First-principles data

ZrTaS2Te2 in P3m1, Nb_Ta, 1 out of 4; r2SCAN+D3(BJ); a-axis lattice constant 3.665 Å; cell length c 12.76 Å; average nearest-neighbor distance at the 3-coordinate dopant site 2.534 Å; volume change per atom 0.056 %